DFT results

SbAsO4 [P21/m] / HSE06 / computed energy gap 4.8 eV
monoclinic CsBi5S8 [C2/m, #12] / HSE06 / computed minimum direct energy gap 1.69 eV / computed energy gap including spin-orbit interaction 1.10 eV